Calculated properties

Calculations on a (001) film of HfTi2Sb (about 8 Å thick (on the ordered crystal's own axes)) with PBEsol yield a density of states N(E) averaged over approximately E$_{F}$ ± 0.2 eV of 1.370 states/eV per atom.
With r2SCAN, we obtain for a (11-20) film of SrLaZn2Si2 (about 8 Å thick (on the ordered crystal's own axes), with Gd for the outermost La) (remark: doubtful: the cells may be in different spin or electronic states, so their differences needn't come from the stated change) a density of states N(E) averaged over approximately E$_{F}$ ± 0.2 eV of 0.421 states/eV per atom.
Calculations on a (11$\bar{2}$0)-oriented LaAu$_{2}$ZnAl$_{2}$ surface (P$\bar{3}$m1) (film 8.8 angstroms in thickness) with PBEsol (remark: doubtful) yield a density of states N(E) averaged over approximately E$_{F}$ ± 0.2 eV of 0.579 states/eV per atom.
Calculations on a (010)-oriented La$_{3}$NiSi$_{3}$ surface (Imm2) (film 6.5 angstroms in thickness) with r2SCAN yield a density of states N(E) averaged over approximately E$_{F}$ ± 0.2 eV of 1.158 states/eV per atom.
Calculations on the (010) surface of BaAgF6 (C2/m) (3.8 Å film) with r2SCAN yield a density of states N(E) averaged over approximately E$_{F}$ ± 0.2 eV of 0.396 states/eV per atom.
Calculations on the (11-20) surface of SrGa5 (P6/mmm) (9.1 Å film) with PBEsol (remark: doubtful) yield a density of states N(E) averaged over approximately E$_{F}$ ± 0.2 eV of 0.534 states/eV per atom.
Calculations on Sc$_{5}$In$_{4}$Ga (P4/mmm) with HSEsol yield a density of states N(E) averaged over approximately E$_{F}$ ± 0.2 eV of 0.548 states/eV per atom.
Calculations on Pd$_{2}$AgCu$_{3}$ (P4/mmm) with r2SCAN yield a density of states N(E) averaged over approximately E$_{F}$ ± 0.2 eV of 0.228 states/eV per atom.
With BEEF-vdW, we obtain for Ti$_{4}$Co$_{5}$Ag (P4/mmm) a density of states N(E) averaged over approximately E$_{F}$ ± 0.2 eV of 0.849 states/eV per atom.
Calculations on a (100)-oriented YNi$_{2}$SiP surface (I4mm) (film 3.9 angstroms in thickness) with MS-B86bl yield a density of states N(E) averaged over approximately E$_{F}$ ± 0.2 eV of 0.482 states/eV per atom.
With vdW-DF3-opt2, we obtain for the (100) surface of β-MoB (Cmcm) (4.7 Å film) a density of states N(E) averaged over approximately E$_{F}$ ± 0.2 eV of 0.727 states/eV per atom.
Calculations on a (100)-oriented NdRh2B2C surface (I4/mmm, #139) (3.8 Å film) with PBEsol (remark: doubtful) yield a density of states N(E) averaged over approximately E$_{F}$ ± 0.2 eV of 1.127 states/eV per atom and a spin polarization near the Fermi level of 66.28 %.
Calculations on a (11$\bar{2}$0)-oriented TiPdGe surface (P6$_{3}$mc) (film 8.4 angstroms in thickness) with LDA yield a density of states N(E) averaged over approximately E$_{F}$ ± 0.2 eV of 0.771 states/eV per atom.
With WC, we obtain for Ir$_{2}$Ni (I4/mmm) a density of states N(E) averaged over approximately E$_{F}$ ± 0.2 eV of 1.275 states/eV per atom and a Fermi velocity averaged over the Fermi surface of 4.068 10⁵ m/s.
With BLYP, we obtain for the (001) surface of Mn2Pd3 (I4/mmm) (15.5 Å film) (remark: not the ground state) a density of states N(E) averaged over approximately E$_{F}$ ± 0.2 eV of 0.482 states/eV per atom, a spin polarization near the Fermi level of -37.66 % and a largest on-site spin moment of 3.872 μ_B.
With r2SCAN, we obtain for ε-Cu$_{3}$Sn (Pmmn) a density of states N(E) averaged over approximately E$_{F}$ ± 0.2 eV of 0.257 states/eV per atom.
Calculations on a (10$\bar{1}$0)-cut slab of FeB$_{2}$ (iron diboride) (~10 Å thick, outermost Fe replaced by Mn) with LDA yield a density of states N(E) averaged over approximately E$_{F}$ ± 0.2 eV of 0.424 states/eV per atom, a spin polarization near the Fermi level of -1.71 % and a largest on-site spin moment of 0.279 μ_B.
Calculations on a (110)-oriented La$_{4}$YSe$_{5}$ surface (I4/mmm) (film 8.9 angstroms in thickness) with r2SCAN yield a density of states N(E) averaged over approximately E$_{F}$ ± 0.2 eV of 0.471 states/eV per atom.
With HSE12, we obtain for a (001)-oriented CuTiGe surface (I4/mmm) (film 13.0 angstroms in thickness) a density of states N(E) averaged over approximately E$_{F}$ ± 0.2 eV of 0.348 states/eV per atom.
With HSE06, we obtain for the (110) surface of MgAuSb (F-43m) (11.4 Å film) a density of states N(E) averaged over approximately E$_{F}$ ± 0.2 eV of 0.155 states/eV per atom.
Calculations on a (110)-oriented Fe$_{5}$CoPt$_{4}$ surface (Pmmm) (film 4.3 angstroms in thickness) with vdW-DF2 yield a density of states N(E) averaged over approximately E$_{F}$ ± 0.2 eV of 1.054 states/eV per atom, a spin polarization near the Fermi level of -59.00 % and a largest on-site spin moment of 3.006 μ_B.
Calculations on a (001)-cut slab of MgRhZn (ca. 14 Å thick, in the ordered crystal's own setting, outermost Mg sites occupied by Ag) with rev-vdW-DF2 yield a density of states N(E) averaged over approximately E$_{F}$ ± 0.2 eV of 0.368 states/eV per atom.
Calculations on a (110) film of Pd5Sn (about 9 Å thick ({111} on the underlying cubic axes), with Pt for the outermost Pd) with HSEsol yield a density of states N(E) averaged over approximately E$_{F}$ ± 0.2 eV of 0.485 states/eV per atom.
With PBEsol, we obtain for a (110)-oriented CaMgY$_{2}$ surface (P4/mmm) (film 5.3 angstroms in thickness) a density of states N(E) averaged over approximately E$_{F}$ ± 0.2 eV of 1.343 states/eV per atom.